compound & case & theory & remark & segregation energy ΔE$_{seg}$ from a bulk Mo substitutional site (negative if bound) [eV] \\
\hline
Bi at the Σ9 (221)[1-10] symmetric tilt grain boundary in bcc Mo & substituting on the most open Mo site, one solute atom per 0.89 nm² & DFT (r2SCAN) & this method missed its lab check & -1.93 \\